DFT results

Task: estimate the DFT-r2SCAN result for V at the Σ5 symmetric tilt grain boundary on the (310) plane with [001] tilt axis in fcc Cu (solute on the Cu site 1.6 Å away from the interface plane, boundary area of 0.81 nm² per solute atom) (remark: this method missed its lab check).
Answer: energy of the segregated solute minus that of the solute on a substitutional site in bulk Cu -0.13 eV